Simulation summary

Formula  Symmetry  Theory  Lowest ω_opt(Γ) (< 0 if imaginary) [cm^-1]
PtAgCu2  P4/mmm  DFT-PBEsol  96.85
Ta6Nb  C2/m, monoclinic  SevenNet-l3i5 (machine-learned potential)  71.02
TaNbC2  I41/amd, tetragonal  DFT-PBEsol  156.4
Ca4IrCu  C2/c, monoclinic  PET-OMAD-S (machine-learned potential)  26.24
HgGeS  P3m1, trigonal  PET-OMat-S (machine-learned potential)  17.41
La4In2O  I4/mmm  DFT-PBEsol  52.83
Ag4Zn3  I4/mmm, tetragonal  PET-MAD-S 1.6 (machine-learned potential)  59.97
Sc2SnN  P63/mmc  PET-OMat-S (machine-learned potential)  61.30
CaRhIrSn2  P4/nmm, tetragonal  DFT-PBEsol  34.53
SrRuGa  P4/nmm, tetragonal  MACE-MPA-0 (machine-learned potential)  86.23
Sn2BiSbSe5  Cm, monoclinic  SevenNet-0 (machine-learned potential)  -54.56
AlGeP  P3m1, trigonal  PET-OMAD-S+D3(BJ) (machine-learned potential)  65.21